{"compound": "AgCl6Cs2Sb double perovskite", "space_group": "Fm-3m, cubic", "system": "-1% biaxial strain parallel to (110)", "method": "r²SCAN", "hole effective mass mh* harmonically averaged over directions [m₀]": 0.384, "ΔE vs. the undeformed cell [meV/atom]": 0.978, "average in-plane stress (σxx + σyy)/2 (tensile > 0) [GPa]": -0.448}
{"compound": "Sc3Ga2AlN6", "space_group": "Cm", "system": "at 12 GPa", "method": "r2SCAN+D3(BJ)", "hole effective mass mh* harmonically averaged over directions [m₀]": 0.599}
{"compound": "MgPbZnS3 (magnesium lead zinc sulfide)", "space_group": "Imm2, orthorhombic", "method": "DFT-LDA", "hole effective mass mh* harmonically averaged over directions [m₀]": 0.319}
{"compound": "GaAlAs2 (gallium aluminum arsenide)", "space_group": "P3m1, trigonal", "system": "pressure: 0.5 GPa", "method": "GGA-PBE", "hole effective mass mh* harmonically averaged over directions [m₀]": 0.147}
{"compound": "double perovskite MgO6Sr2W", "space_group": "I4/m, tetragonal", "method": "r²SCAN", "remark": "doubtful", "hole effective mass mh* harmonically averaged over directions [m₀]": 1.869}
{"compound": "CdZnS2 (cadmium zinc sulfide)", "space_group": "P3m1, trigonal", "system": "under uniaxial strain of +2% in the [11-20] direction", "method": "GGA-PBE", "hole effective mass mh* harmonically averaged over directions [m₀]": 0.393, "ΔE vs. the undeformed cell [meV/atom]": 1.506, "uniaxial normal stress (compression negative) [GPa]": 1.179}
{"compound": "Pb2In2O5 (lead indium oxide)", "space_group": "Ima2, orthorhombic", "method": "RPBE", "hole effective mass mh* harmonically averaged over directions [m₀]": 1.276}
{"compound": "Ge3Sn3N8", "space_group": "P-6", "method": "GGA-PBEsol", "remark": "doubtful", "hole effective mass mh* harmonically averaged over directions [m₀]": 1.779}